Computed values

Crystal  Space group  Method  Mean linear thermal expansivity α in the range 300–800 K [×10⁻⁶ K⁻¹]
BeV2O6  C2/c  PET-MAD corrected by r²SCAN, by classical dynamics  25.2